Formula & Space group & Case & Functional & Result \\
\hline
ordered Cs0.5K0.5NaTe & Pmma & - & r²SCAN & mass density 3.437 g/cm3; mean NN distance 3.335 Å \\
Zn2Sb2O7 & C2/m & - & r²SCAN & mass density 5.150 g/cm3; mean NN distance 1.926 Å; length of lattice vector a 6.249 Å; lattice parameter b 9.521 Å; c lattice constant 5.283 Å; β (conventional cell) 93.83 degrees \\
PtPdSe3S & P-1 & ordered, space group P-1, 42% unlike pairs & r²SCAN+D3(BJ) & mass density 7.299 g/cm3; mean NN distance 2.445 Å; length of lattice vector a 6.032 Å; lattice parameter b 7.279 Å; c lattice constant 7.281 Å \\
KLaHf2O6 & Amm2 & - & GGA-PBEsol & mass density 7.686 g/cm3; mean NN distance 2.176 Å; length of lattice vector a 8.221 Å; lattice parameter b 5.746 Å; c lattice constant 5.772 Å; mean bond length between the Hf site and its 6 nearest neighbours 2.056 Å \\